DFT results

monoclinic HfO₂(1̄11) hydroxylated to 2.3 bridged and 2.3 terminal OH groups/nm², surface Hf atom (bonded to 6 O, and to F of the adsorbate; 1.9 Å below the adsorbate-free surface's top heavy atom) beside intact adsorbed CF4, adsorbate coverage of 0.76 per nm² / PBEsol ΔSCF on r2SCAN+rVV10 geometries (remark: its lab check passed, but had no case like this; its calibration, in a metal, may not carry over; less sure for a transition metal in a compound) / Hf 4f7/2 binding energy (referenced to the vacuum level of the adsorbate-free surface, calibrated to one measured line): 21.19 eV